Q: What does PBEsol give for the band of the antisymmetric Hf-O stretch of O bonded to two Hf and Mo (mixed with the skeletal bend at Mo bonded to Cl and five O; skeletal bend at Hf bonded to seven O; one mode per cell) at the reacting site before the step O-H* + O-MoO2Cl* → (O)2MoO2* + HCl (earlier: MoO2Cl2 binds at O-H and loses Cl as HCl) on hydroxylated m-HfO2(001) with 7.6 bridging OH/nm² (cell area 1.1 nm²)?
A: The average length of the stretching bonds is 2.047 Å.